Simulation summary

ordered NiGe₀.₂₅Si₀.₇₅ [Pm, #6], V_Si× center (next to 6 Ni and 2 Si), 32-atom cell by GGA-PBE => density of states within about 0.4 eV of the Fermi level 0.328 states/eV per atom